Relaxed structures from a DFT study of the reaction InCH3(g) → InCH3* (adsorption of a growth species) on clean AlN(000-1)-2×2 with Al adatoms

They can include metastable forms and reference structures, such as a clean host or a free molecule. Learned potentials proposed many of the starting structures, and made any amorphous part.

A slab (Al51CH21InN51), relaxed in r2SCAN+rVV10 with the first 45 atoms held:
125
Lattice="10.7519 0 0 -5.3759 9.3114 0 0 0 27.5" pbc="T T F"
H 0.842 0.057 6
H 2.317 0.795 6
H 7.594 2.252 6
H 6.218 3.161 6
H 7.692 3.899 6
H 2.218 5.356 6
H 0.842 6.265 6
H 2.317 7.003 6
H -3.158 8.459 6
N 1.792 0 6.337
N 7.168 3.104 6.337
N 1.792 6.208 6.337
H 7.168 0 6.707
H -0.896 1.552 6.707
H 4.48 1.552 6.707
H 1.792 3.104 6.707
H -0.896 4.656 6.707
H 4.48 4.656 6.707
H -3.584 6.208 6.707
H -0.896 7.76 6.707
H 4.48 7.76 6.707
Al 1.792 0 8.287
Al 7.168 0 8.287
Al -0.896 1.552 8.287
Al 4.48 1.552 8.287
Al 1.792 3.104 8.287
Al 7.168 3.104 8.287
Al -0.896 4.656 8.287
Al 4.48 4.656 8.287
Al -3.584 6.208 8.287
Al 1.792 6.208 8.287
Al -0.896 7.76 8.287
Al 4.48 7.76 8.287
N 3.584 0 8.875
N 8.96 0 8.875
N 0.896 1.552 8.875
N 6.272 1.552 8.875
N -1.792 3.104 8.875
N 3.584 3.104 8.875
N 0.896 4.656 8.875
N 6.272 4.656 8.875
N -1.792 6.208 8.875
N 3.584 6.208 8.875
N -4.48 7.76 8.875
N 0.896 7.76 8.875
Al 8.961 0 10.758
Al 0.896 1.549 10.751
Al 6.277 1.553 10.759
Al -1.793 3.104 10.767
Al 3.582 3.107 10.75
Al 0.896 4.658 10.767
Al 6.274 4.657 10.751
Al -1.793 6.208 10.761
Al 3.582 6.208 10.767
Al -4.478 7.76 10.771
Al 0.896 7.757 10.751
Al -1.797 9.306 10.762
N 4.481 1.551 11.338
N 1.787 0.012 11.387
N -0.884 1.553 11.383
N 1.786 3.093 11.379
N 7.161 3.113 11.383
N -0.895 4.654 11.363
N 4.492 4.655 11.379
N 1.786 6.218 11.387
N 7.16 6.196 11.386
N -0.883 7.762 11.383
N 4.48 7.758 11.363
N 1.785 9.302 11.379
Al 4.475 1.542 13.191
Al -0.901 4.664 13.241
Al 4.49 7.759 13.241
Al 1.781 0.015 13.276
Al -0.883 1.554 13.27
Al 1.775 3.086 13.261
Al 7.157 3.125 13.264
Al 4.504 4.657 13.262
Al 1.787 6.22 13.274
Al 7.164 6.201 13.281
Al -0.878 7.757 13.273
Al 1.785 9.287 13.261
N 3.59 0.01 13.819
N 8.952 0.007 13.821
N 6.262 1.549 13.807
N 3.587 3.093 13.808
N 8.948 3.099 13.822
N 0.906 4.652 13.822
N -1.791 6.218 13.824
N 3.586 6.194 13.822
N -4.471 7.765 13.825
N 0.891 1.558 14.02
N 6.269 4.651 14.02
N 0.903 7.759 14.02
Al 6.196 1.544 15.635
Al 3.616 3.033 15.637
Al 3.589 0.009 15.673
Al -1.737 3.211 15.677
Al 0.775 4.659 15.677
Al -1.76 6.16 15.706
Al 3.65 6.308 15.677
Al 6.214 7.763 15.706
Al 3.647 9.209 15.676
Al 0.901 1.517 16.014
Al 6.298 4.701 16.012
Al 0.863 7.745 16.013
N -0.906 4.672 16.236
N 4.499 7.759 16.236
N 4.473 1.537 16.265
N 7.213 0.112 16.441
N 9.727 1.555 16.429
N 7.206 2.986 16.44
N 1.867 3.199 16.44
N 4.36 4.63 16.441
N 1.859 6.098 16.429
N -3.518 6.321 16.426
N -1.016 7.775 16.438
N -3.51 9.215 16.437
Al 8.077 1.551 17.252
Al 2.681 4.666 17.252
Al -2.703 7.735 17.503
In 4.558 1.641 18.439
C -2.707 7.739 19.452
H -2.179 6.86 19.837
H -3.735 7.693 19.825
H -2.243 8.615 19.916

A slab (Al51CH21InN51), relaxed in r2SCAN+rVV10 with the first 45 atoms held:
125
Lattice="10.7519 0 0 -5.3759 9.3114 0 0 0 27.5" pbc="T T F"
H 0.842 0.057 6
H 2.317 0.795 6
H 7.594 2.252 6
H 6.218 3.161 6
H 7.692 3.899 6
H 2.218 5.356 6
H 0.842 6.265 6
H 2.317 7.003 6
H -3.158 8.459 6
N 1.792 0 6.337
N 7.168 3.104 6.337
N 1.792 6.208 6.337
H 7.168 0 6.707
H -0.896 1.552 6.707
H 4.48 1.552 6.707
H 1.792 3.104 6.707
H -0.896 4.656 6.707
H 4.48 4.656 6.707
H -3.584 6.208 6.707
H -0.896 7.76 6.707
H 4.48 7.76 6.707
Al 1.792 0 8.287
Al 7.168 0 8.287
Al -0.896 1.552 8.287
Al 4.48 1.552 8.287
Al 1.792 3.104 8.287
Al 7.168 3.104 8.287
Al -0.896 4.656 8.287
Al 4.48 4.656 8.287
Al -3.584 6.208 8.287
Al 1.792 6.208 8.287
Al -0.896 7.76 8.287
Al 4.48 7.76 8.287
N 3.584 0 8.875
N 8.96 0 8.875
N 0.896 1.552 8.875
N 6.272 1.552 8.875
N -1.792 3.104 8.875
N 3.584 3.104 8.875
N 0.896 4.656 8.875
N 6.272 4.656 8.875
N -1.792 6.208 8.875
N 3.584 6.208 8.875
N -4.48 7.76 8.875
N 0.896 7.76 8.875
Al 3.583 0 10.767
Al 8.957 0.005 10.753
Al 0.896 1.551 10.751
Al 6.274 1.554 10.77
Al 3.584 3.103 10.758
Al 8.957 3.103 10.77
Al 0.896 4.656 10.767
Al 6.274 4.652 10.751
Al -1.791 6.207 10.758
Al 3.58 6.203 10.759
Al -4.474 7.761 10.759
Al 0.896 7.759 10.751
N 4.481 7.758 11.338
N 1.785 0.009 11.383
N -0.882 1.551 11.382
N 4.48 1.551 11.363
N 1.786 3.094 11.383
N 7.161 3.115 11.39
N -0.895 4.655 11.363
N 4.492 4.658 11.38
N 1.787 6.218 11.384
N 7.16 6.198 11.38
N -0.884 7.76 11.383
N 1.786 9.299 11.382
Al 4.489 1.552 13.241
Al -0.9 4.647 13.241
Al 4.475 7.768 13.192
Al 1.785 0.023 13.265
Al -0.877 1.556 13.27
Al 1.788 3.091 13.27
Al 7.164 3.11 13.284
Al 4.504 4.655 13.263
Al 1.776 6.225 13.266
Al 7.157 6.186 13.262
Al -0.883 7.757 13.27
Al 1.779 9.297 13.27
N 6.281 1.546 13.825
N 3.586 3.116 13.821
N 8.961 3.093 13.825
N 0.906 4.659 13.823
N -1.803 6.212 13.821
N 3.588 6.218 13.813
N 6.261 7.761 13.81
N -1.8 9.304 13.823
N 3.589 9.303 13.811
N 0.903 1.553 14.019
N 6.27 4.66 14.021
N 0.891 7.754 14.019
Al 3.619 6.281 15.644
Al 6.193 7.765 15.64
Al 3.648 0.102 15.678
Al 6.214 1.548 15.706
Al 3.651 3.003 15.676
Al -1.76 3.152 15.706
Al 0.776 4.652 15.677
Al -1.738 6.1 15.676
Al 3.587 9.306 15.662
Al 0.865 1.565 16.012
Al 6.297 4.611 16.015
Al 0.9 7.793 16.012
N 4.5 1.552 16.236
N -0.906 4.639 16.236
N 4.469 7.781 16.264
N 7.243 0.095 16.437
N 9.736 1.534 16.437
N 7.234 2.989 16.427
N 1.859 3.212 16.428
N 4.36 4.679 16.44
N 1.867 6.111 16.443
N -3.544 6.323 16.439
N -1.024 7.755 16.429
N -3.539 9.198 16.442
Al 2.683 4.643 17.251
Al -2.675 7.758 17.252
Al 8.049 1.576 17.503
In 4.489 7.834 18.446
C 8.074 1.537 19.459
H 7.587 2.439 19.843
H 7.532 0.684 19.877
H 9.084 1.523 19.877
